Calculated properties

KP3Zn4 [No. 166] by DFT-r2SCAN → m$_e$* 0.35 m_0
PbZnF$_6$ [R$\bar{3}$] by r2SCAN, with polar phonons by Feynman's polaron → large-polaron mass m$_{pol}$ (electrons) 1.463 m_0